## MoSi (P213, cubic), point defect Bi(Si), 25% Bi
DFT-PBEsol results
DOS within ~0.4 eV of EF: 0.604 states/eV per atom

## PtNiTe2 (R3m), neutral Te vacancy (next to 3 Ni), under +1.5% of biaxial strain in the (0001) plane, 28-atom cell
DFT-PBE results
DOS within ~0.4 eV of EF: 0.535 states/eV per atom

## Mo2AsP3 (Cm)
revPBE results
DOS within ~0.4 eV of EF: 0.326 states/eV per atom

## WGeSi (Cmcm, orthorhombic), point defect As(Si), 1 in 12
DFT (r2SCAN) results
DOS within ~0.4 eV of EF: 0.187 states/eV per atom

## WSiC2 (P63mc), neutral W vacancy, 32-atom cell
LAK results
DOS within ~0.4 eV of EF: 0.279 states/eV per atom

## Ti2AlN (P63/mmc), Ga substituting for Al, 25% Ga
DFT-PBEsol results
DOS within ~0.4 eV of EF: 0.435 states/eV per atom

## NbReSi (P31m, trigonal), point defect V(Re)^0, 27-atom cell
rev-vdW-DF2 results
DOS within ~0.4 eV of EF: 0.476 states/eV per atom

## SrAuSi3 (I4mm, tetragonal), point defect Si(Au)^0, 25-atom cell
DFT (r2SCAN) results
DOS within ~0.4 eV of EF: 0.221 states/eV per atom

## TaTi3 (Fm-3m)
DFT-PBEsol results
DOS within ~0.4 eV of EF: 2.000 states/eV per atom
highest spin moment of any atom: 0.003 Bohr magnetons

## AgAl (R-3m, rhombohedral), point defect Ag(Al)^0, 32-atom cell
LDA+SOC results
DOS within ~0.4 eV of EF: 0.339 states/eV per atom

## ordered Hf0.8Ti0.2N (I4/mmm, tetragonal), point defect V(N)^0 (next to 6 Hf), 50-atom cell
DFT-PBEsol results
DOS within ~0.4 eV of EF: 0.341 states/eV per atom

## Hf2ZrC3 (P-3m1, trigonal), point defect W(Zr), 1 in 4
TPSS results
DOS within ~0.4 eV of EF: 0.201 states/eV per atom